crystal  symmetry  theory  static εr
Ba2Ta2O7  C2/m  r²SCAN  7.3